DFT results

formula  space group  case  theory  lowest optical phonon frequency at Γ (imaginary shown as negative) [1/cm]
tetragonal Al2AsN  P4/mmm  -4.5% axial strain along [100] at fixed cross-section  DFT-LDA  -331.1